| Crystal | System | Functional | Remark | Surface segregation energy from a substitutional site in bulk Ru, solute at its most stable site on either fracture surface (negative if bound) [eV] |
|---|---|---|---|---|
| Zr at the (10-13)[1-210] symmetric tilt grain boundary in hcp Ru | one solute atom per 0.67 nm² | r2SCAN meta-GGA | not checked against measurements; the host has moments that may be an artifact | -1.64 |